DFT results

Within PET-OMat-S (machine-learned potential), Mg2SiO4 (P-3m1) (+1% biaxial strain in the (0001) plane) is found to have a ΔE vs. the undeformed cell of 1.424 meV atom⁻¹ and a ⟨σ∥⟩ (tension positive) of 2.070 GPa.

Within SevenNet-0 (machine-learned potential), monoclinic Na2Li2SnO4 (C2/m) (-1.5% uniaxial strain along [100]) is found to have a ΔE vs. the undeformed cell of 0.955 meV atom⁻¹ and a tension-positive uniaxial stress of -1.617 GPa.

Within PET-OMat-S (machine-learned potential), yavapaiite-type BaHfP2O8 (-0.75% uniaxial strain along [001]) is found to have a ΔE vs. the undeformed cell of 0.246 meV atom⁻¹ and a tension-positive uniaxial stress of -0.635 GPa.

Within MACE-MPA-0 (machine-learned potential), rhombohedral ordered Mg0.2Cd0.2Zn0.6S (R3m) (+1% uniaxial strain along [1-100]) is found to have a ΔE vs. the undeformed cell of 0.461 meV atom⁻¹ and a tension-positive uniaxial stress of 0.677 GPa.

Within PET-OMAD-S (machine-learned potential), rhombohedral Zn3In2O6 (R3m) (+3% biaxial strain in the (0001) plane, other dimensions held) is found to have a ΔE vs. the undeformed cell of 23.65 meV atom⁻¹ and a ⟨σ∥⟩ (tension positive) of 9.233 GPa.

In5PAs2Sb2 (Imm2) (+2.4% shear strain between [100] and [001]) was studied in PET-MAD-S 1.6 (machine-learned potential), where its ΔE vs. the undeformed cell equals 1.762 meV atom⁻¹ and its σ_shear equals 0.767 GPa.

Within PBEsol, orthorhombic Rb2PtSe2 (Immm) (+3.6% biaxial strain in the (100) plane, other dimensions held) is found to have a ΔE vs. the undeformed cell of 12.82 meV atom⁻¹ and a ⟨σ∥⟩ (tension positive) of 1.826 GPa.

Within PET-MAD-S 1.6 (machine-learned potential), Ba2Ag2SeTeF2 (P4mm) (+1.5% biaxial strain in the (100) plane) is found to have a ΔE vs. the undeformed cell of 2.968 meV atom⁻¹ and a ⟨σ∥⟩ (tension positive) of 1.310 GPa.

rhombohedral SrB2PtO6 (R-3) (+1% biaxial strain in the (11-20) plane) was studied in r²SCAN, where its ΔE vs. the undeformed cell equals 1.434 meV atom⁻¹ and its ⟨σ∥⟩ (tension positive) equals 1.980 GPa.

chalcopyrite CdGeP2 (I-42d) (-1% uniaxial strain along [001]) was studied in PBEsol, where its ΔE vs. the undeformed cell equals 0.399 meV atom⁻¹ and its tension-positive uniaxial stress equals -0.571 GPa.

hcp Al (P63/mmc) (+1.6% uniaxial strain along [0001], other dimensions held) was studied in SevenNet-0 (machine-learned potential), where its ΔE vs. the undeformed cell equals 1.142 meV atom⁻¹ and its tension-positive uniaxial stress equals 1.345 GPa.

Within PBEsol, monoclinic Ga2S2Se (Cc) (-3% biaxial strain in the (001) plane, other dimensions held) is found to have a ΔE vs. the undeformed cell of 10.47 meV atom⁻¹ and a ⟨σ∥⟩ (tension positive) of -2.787 GPa.

Within GFN1-xTB (tight binding), orthorhombic ordered Ge0.125Si0.875 (Pmm2) (+2% uniaxial strain along [001]) is found to have a ΔE vs. the undeformed cell of 2.425 meV atom⁻¹ and a tension-positive uniaxial stress of 1.772 GPa.

tetragonal Mg2ScPd3 (P4/mmm) (-1.5% uniaxial strain along [110]) was studied in rev-vdW-DF2 (remark: doubtful), where its ΔE vs. the undeformed cell equals 1.703 meV atom⁻¹.

rhombohedral ordered Sn0.4Ge0.6Se0.2Te0.8 (R3m) (-2.4% biaxial strain in the (11-20) plane, other dimensions held) was studied in rev-vdW-DF2, where its ΔE vs. the undeformed cell equals 9.710 meV atom⁻¹ and its ⟨σ∥⟩ (tension positive) equals -2.342 GPa.

orthorhombic ordered In0.25Al0.75P0.75Sb0.25 (Pmm2) (+1.5% biaxial strain in the (001) plane) was studied in r2SCAN-L, where its ΔE vs. the undeformed cell equals 3.098 meV atom⁻¹ and its ⟨σ∥⟩ (tension positive) equals 1.581 GPa.

tetragonal Ba2LaNbO6 (I4/m) (-0.8% uniaxial strain along [100]) was studied in r2SCAN+rVV10, where its ΔE vs. the undeformed cell equals 0.421 meV atom⁻¹ and its tension-positive uniaxial stress equals -1.048 GPa.

hexagonal-diamond Ge (-2% uniaxial strain along [1-100]) was studied in MACE-MPA-0 (machine-learned potential), where its ΔE vs. the undeformed cell equals 3.596 meV atom⁻¹ and its tension-positive uniaxial stress equals -2.440 GPa.

Within PET-OMAD-S (machine-learned potential), B1 ZrN (+1.5% uniaxial strain along [111]) is found to have a ΔE vs. the undeformed cell of 1.932 meV atom⁻¹ and a tension-positive uniaxial stress of 3.482 GPa.

orthorhombic SrSn4Se5 (Immm) (-3% uniaxial strain along [010], other dimensions held) was studied in r²SCAN, where its ΔE vs. the undeformed cell equals 11.52 meV atom⁻¹ and its tension-positive uniaxial stress equals -4.646 GPa.

Within PBEsol, monoclinic CaZrGeO5 (C2/c) (-0.8% biaxial strain in the (001) plane) is found to have a ΔE vs. the undeformed cell of 1.080 meV atom⁻¹ and a ⟨σ∥⟩ (tension positive) of -1.646 GPa.

rhombohedral Li3NbS3Te (R3m) (-2% biaxial strain in the (0001) plane) was studied in TM, where its ΔE vs. the undeformed cell equals 0.177 meV atom⁻¹ and its ⟨σ∥⟩ (tension positive) equals -0.412 GPa.

rhombohedral ordered Cd0.4Hg0.4Zn0.2Se (R3m) (-1.2% biaxial strain in the (10-10) plane) was studied in LDA, where its ΔE vs. the undeformed cell equals 1.661 meV atom⁻¹ and its ⟨σ∥⟩ (tension positive) equals -0.838 GPa.

trigonal ordered Mg0.5Zn0.5O (P3m1) (+4.5% uniaxial strain along [0001]) was studied in vdW-DF-cx, where its ΔE vs. the undeformed cell equals 7.625 meV atom⁻¹ and its tension-positive uniaxial stress equals 4.819 GPa.

Cs2HgClBr3 (Immm) (+1% biaxial strain in the (100) plane) was studied in LDA, where its ΔE vs. the undeformed cell equals 0.940 meV atom⁻¹ and its ⟨σ∥⟩ (tension positive) equals 0.420 GPa.

Within EAM (force field), L12 TiAl3 (Pm-3m) (+4.5% shear strain between [110] and [001]) is found to have a ΔE vs. the undeformed cell of 7.615 meV atom⁻¹ and a σ_shear of 3.248 GPa.

fluorite-type PtSn2 (Fm-3m) (-2.4% biaxial strain in the (110) plane) was studied in PET-OMAD-S (machine-learned potential), where its ΔE vs. the undeformed cell equals 7.001 meV atom⁻¹ and its ⟨σ∥⟩ (tension positive) equals -2.186 GPa.

Within LDA, α-NaFeO2-type SrHfN2 (R-3m) (+2% biaxial strain in the (0001) plane) is found to have a ΔE vs. the undeformed cell of 13.29 meV atom⁻¹ and a ⟨σ∥⟩ (tension positive) of 7.497 GPa.

Within r²SCAN, triclinic Mg2V2O7 (P-1) (-3% biaxial strain in the (010) plane) is found to have a ΔE vs. the undeformed cell of 12.38 meV atom⁻¹ and a ⟨σ∥⟩ (tension positive) of -5.519 GPa.

Within PET-OMat-S (machine-learned potential), wurtz-stannite Ag2ZnSiS4 (+2% biaxial strain in the (001) plane, other dimensions held) is found to have a ΔE vs. the undeformed cell of 6.728 meV atom⁻¹ and a ⟨σ∥⟩ (tension positive) of 2.410 GPa.

Within vdW-DF-cx, In2Si2O7 (C2/m) (+2% uniaxial strain along [001]) is found to have a ΔE vs. the undeformed cell of 2.009 meV atom⁻¹ and a tension-positive uniaxial stress of 2.697 GPa.

Within r²SCAN, CsCuSe (Cmcm) (-2.4% uniaxial strain along [100]) is found to have a ΔE vs. the undeformed cell of 1.139 meV atom⁻¹ and a tension-positive uniaxial stress of -0.409 GPa.